Simulation summary

Task: estimate the MACE-MPA-0 (machine-learned potential) result for La$_2$RuAlO$_6$ (space group P4/mmm) (remark: without LO-TO splitting).
Answer: top zone-centre optical mode 735 cm-1

Q: What does PET-OMat-S (machine-learned potential) give for NiCu$_7$ (space group C2/m) (biaxial ε$_∥$ = -1.2%, (001) plane)?
A: The V/N is 11 Å^3/atom.